Simulation summary

diffusion of B through the fcc Cu lattice by PBEsol (remark: the same calculation in r2SCAN missed its lab check) => interstitial B hop barrier 0.98 eV
monoclinic HfO2 (P21/c), Rh(i), charge 0, spin 1/2, about C1 symmetry, nucleus: O with 3 Hf at 2.07 to 2.15 Å and 1 Rh at 2.30 Å, 2.3 Å from the atom with the most spin by HSE06 (remark: this charge is never the stable one) => smallest-magnitude principal value of the ¹⁷O hyperfine tensor -32.1 MHz, ¹⁷O principal hyperfine coupling constant (middle by magnitude) -32.3 MHz, principal component of A(¹⁷O) with the largest absolute value -66.2 MHz, core-polarisation term of the isotropic ¹⁷O HFCC 8.82 MHz
a-InGaZnO4 (6.9 OH/nm²), gain peak (mostly the antisymmetric C-H stretch of CH3 bonded to Al) in the infrared difference spectrum (after less before, reacting groups only, field normal to the surface, 20 cm-1 line width) of the step O-H* + O-AlMe2* → (O)2AlMe* + CH4 (earlier: AlMe3 monomer binds at O-H and loses Me as CH4), 1.2 nm² cell by r²SCAN+rVV10 (remark: not checked against measurements; one small patch, and a learned potential made the glass; noisy force constants; the product may have lower forms) => IR intensity gained per cell (single-line equivalent at equal height) 2.7 km/mol
gas-phase reaction RhH(PF3)4 → RhH(PF3)3 + PF3 by ωB97M-V//PBE0-D3(BJ) (remark: not checked against measurements) => Gibbs free energy of reaction at 500 K and 1 bar 25 kJ mol⁻¹, Gibbs free energy of reaction at 700 K and 1 bar -16 kJ mol⁻¹
second reaction intermediate of Si–N bond cleavage by H2O, assisted by NH3, in the Si(NHSiH3)F2-NHSiH3 cluster model of silicon nitride in water, 3 further explicit waters, etchant at 1 mol/L, associative path; at this point: adduct by B3LYP-D4/C-PCM => interatomic distance r(Si-N) for the bond to the departing group 1.998 Å, Si–O bond distance (new bond) 1.654 Å, angle between the newly formed bond and the leaving-group bond 87 degrees
N3 Nb4 (I4/mmm), Si(Nb), the lowest of the inequivalent sites by r2SCAN => Bader charge on Si 2.71 e, μ(Si) 0 Bohr magnetons, defect relaxation volume -4.3 Å³, shortest Si-N interatomic distance 1.92 Å
Si(100)-(2×1), with one OH and one H on each dimer, and every OH on the same side of the row, band of the O-H stretch of OH bonded to Si (one mode per cell) at the reacting site before the step O-H* + SiMe3(NMe2) → O-SiMe3* + HNMe2, 1.2 nm² cell by r²SCAN+rVV10 (remark: not checked against measurements) => infrared intensity per cell for polarization perpendicular to the surface 20 km/mol
bare GaN(10-10), reaction AlMe3 → AlMe2* + Me* (dissociative adsorption), 0.99 nm² cell by r²SCAN+rVV10 => highest occupied level of the slab relative to the vacuum level before the reaction -5.87 eV, vacuum-aligned lowest empty level of the slab before the surface reaction -3.95 eV, dipole change Δp along the outward normal, adsorbed products vs. surface before the step 0.07 e Å